Computed values

Q: What does r²SCAN give for a freestanding 1.12-nm-thick (111)-oriented thin film of rhodium aluminide [Pm3̄m, cubic] (13 atomic layers thick, Al-terminated top and bottom, current in the [101̄] direction at 300 K, site-projected within atomic spheres)?
A: The share of the ballistic conductance (layer 7 from the top, Al) is 1.5 %.

Q: What does PBEsol ΔSCF on r²SCAN+rVV10 geometries give for a C atom (in C2H5F4W; bonded to 3 H and C) of the adsorbed product of the step O-WF5* + BEt3 → O-WEtF4* + BEt2F (earlier: WF6 binds at O-H and loses F as HF) on α-cristobalite SiO₂ (101) with silanol number αOH = 4.9 nm⁻² (single silanols) (coverage 0.61 × 10¹⁴ cm⁻²) (remark: its lab check passed, but had no case like this; the product may have lower forms)?
A: The core-level C 1s binding energy (from the vacuum level of the adsorbate-free surface, calibrated to one measured line) is 290.15 eV.

Q: What does ωB97M-V/SMD//B3LYP-D4 with no outer waters give for aqueous [Mg(NH3)(OH)(H2O)4]⁺ (octahedral, singlet)?
A: The intrinsic atomic orbital charge on Mg is 1.65 e, the intrinsic atomic orbital charge on the ammonia ligand is 0.07 e, the mean intrinsic atomic orbital charge per water ligand is 0.05 e, the intrinsic atomic orbital charge on the hydroxide ligand is -0.90 e and the intrinsic atomic orbital charge on the most positive H is 0.429 e.

Task: estimate the rev-vdW-DF2 result for HCOO on Cl-precovered Mo(110) (8.9 Cl/nm²) (supercell area of 1.12 nm²) (remark: this method missed its lab check on clean surfaces; the layer rearranges into a higher form than its reference, and a lower one may exist).
Answer: formation energy (against H2O(g), CH4(g) and H2(g)) 1.67 eV and change in adsorption energy from the clean surface (positive if weaker) 1.83 eV

Task: estimate the r²SCAN result for an In atom (bonded to 6 O at 2.13 to 2.34 Å) in a-InGaZnO₄ (cooling rate 270 K/ps) (no defects, quench #1) (remark: such values missed their lab check, which had only other elements; a learned potential made the glass; the sign means little, as η is near 1).
Answer: quadrupole coupling C_Q of ¹¹⁵In -73 MHz and field-gradient asymmetry η 0.99

Task: estimate the r²SCAN result for an In atom (bonded to 5 O; 3.85 Å from the defect) at an O vacancy (charge 0; the missing O was bonded to 3 In and 1 Zn; nearest metals Zn at 1.7 Å, In at 2.1 Å, In at 2.1 Å, In at 2.6 Å and In at 3.5 Å) in amorphous In-Ga-Zn-O (In:Ga:Zn = 2:1:1) (remark: such values missed their lab check, which had only other elements; a learned potential made the glass; the sign means little, as η is near 1).
Answer: quadrupole coupling C_Q of ¹¹⁵In 169 MHz and field-gradient asymmetry η 0.94

Q: What does rev-vdW-DF2 give for pseudomorphic copper on the bare (0001) surface of θ-phase TaN terminated by tantalum (remark: the same calculation in r2SCAN+rVV10 missed its lab check on wetting)?
A: The energy per atom to add monolayer 1 from the unstrained bulk metal (negative if it wets) is -0.38 eV, the energy per atom to add monolayer 2 from the unstrained bulk metal is 0.07 eV, the energy per atom to add monolayer 3 from the unstrained bulk metal is 0.27 eV, the change in surface energy from the first monolayer, against the bulk metal is -0.82 J/m² and the binding energy per atom of the first monolayer against free atoms (positive if bound) is 3.98 eV.

Q: What does RPBE//r²SCAN+rVV10 give for the etch step PF3(g) → F (on 1 Ga) + PF2 (on 1 Ga and 1 N) (PF3 breaking its P-F bond) on clean (101̄0) facet of GaN (cell area 0.99 nm²) (remark: not checked against measurements; the path starts from an adduct; the saddle covers only a later part of the step)?
A: The activation barrier (from the adsorbed state) is 0.11 eV, the transition-state energy (relative to the separated reactants) is 0.31 eV and the overall barrier (largest rise from any state to a later one) is 0.31 eV.

Q: What does ωB97M-V//ωB97X-D3(BJ) give for gaseous Mo(PH3) (name: (phosphine)molybdenum) (remark: a species has a lower, rearranged form)?
A: The Mo 5s share of the orbital emptied by vertical ionization is 70 %, the Mo 4d share of the orbital emptied by vertical ionization is 10 %, the P 3p share of the orbital emptied by vertical ionization is 7 %, the P 3s share of the orbital emptied by vertical ionization is 6 %, the share of the orbital emptied by vertical ionization that lies outside the free atoms' occupied shells is 8 % and the root-mean-square radius of the orbital emptied by vertical ionization is 2.2 Å.

Q: What does HSE give for interstitial O in amorphous In2O3 (at a site where it rests at charge 0 as a peroxide ion, with O bonded to In at 2.16 Å, In at 2.22 Å, and O bonded to In at 2.11 Å, In at 2.33 Å, In at 2.53 Å, Fermi level at the conduction band minimum, against ½O2) (remark: a learned potential made the glass; not checked against measurements, and a related check on crystals missed; a single hole may be bound too weakly; one site in one model)?
A: The formation energy (charge -1) is 0.91 eV.

Task: estimate the rev-vdW-DF2//r²SCAN+rVV10 result for the reaction GeH4(g) + H* → GeH3* + H2(g) (exchange with a surface group; the molecule's Ge atom gives one of its own H atoms to the leaving group, and takes the surface's) at a surface Si atom on H-terminated Si(001)-(2×1) under −1.5% in-plane strain (2.29 nm² supercell) (remark: not checked against measurements).
Answer: adsorption energy before reaction (negative if bound) -0.18 eV, reaction energy (from the separated reactants to the separated products) -0.34 eV, reaction energy (from the separated reactants to the adsorbed products, before desorption) -0.38 eV and desorption energy of the gaseous product 0.04 eV

Q: What does LC-ωPBE-D3(BJ)/SMD//B3LYP-D4 give for the aqueous oxidation of the Si-Si bond of SiH-Si under the dimer of a nine-atom cage cut from Si(100) and capped with H (a cluster model of silicon) by H2O2 (3 additional explicit water molecules, 1 M etchant, single-step oxidation, alternative to the lowest pathway found) (remark: this method missed its lab check)?
A: The Gibbs energy barrier at 25 °C (largest rise from the reactants or any minimum reached first) is 158.8 kJ/mol.

Q: What does r²SCAN+rVV10 give for a short-circuited Au(001)/KNbO₃(001)/Au(001) capacitor with a tetragonal P4mm film (17 cation planes thick, ending in KO, fcc Au strained to fit the film, abrupt single-domain model, at the interface that the polarization points away from) (remark: not checked against measurements)?
A: The areal density of contacts from the film's O to the electrode's Au is 6.3 per nm², the shortest length of contacts from the film's O to the electrode's Au is 2.06 Å, the mean length of contacts from the film's O to the electrode's Au is 2.06 Å, the areal density of contacts from the film's K to the electrode's Au is 31.7 per nm², the shortest length of contacts from the film's K to the electrode's Au is 2.94 Å and the mean length of contacts from the film's K to the electrode's Au is 3.50 Å.

Q: What does transition-state theory on r²SCAN+rVV10 give for the reaction [S]* + Hf(NMe2)4 → NMe2* + [S]Hf(NMe2)3* (Hf(NMe2)4 = tetrakis(dimethylamido)hafnium) at a full inhibitor layer of butanethiol (bound by BuSH → C4H9* + S* + ½ H2; 2.7 per nm²) on bare W(110) slab (1.48 nm² periodic slab, gas held at 10 Pa) (remark: not checked against measurements; from a constrained structure, not a true saddle; with estimated vibrations)?
A: The log10 of the prefactor of the reaction from the adsorbed state in s⁻¹ (250 °C) is 8.5 and the log10 of the rate constant of the reaction from the adsorbed state in s⁻¹ (250 °C) is -1.6.

Task: estimate the ωB97X-D3(BJ) result for gaseous GaMe(NHMe) (name: methyl(methylamido)gallium).
Answer: Ga-C distance (center to ligand) 1.995 Å, Ga-N distance 1.834 Å and C-Ga-N angle 116 degrees

Task: estimate the ωB97M-V//ωB97X-D3(BJ) result for the gas-phase dissociation MoCl3(OEt)⁺ → MoCl2(OEt)⁺ + Cl (remark: not checked against measurements).
Answer: dissociation energy at 0 K 3.19 eV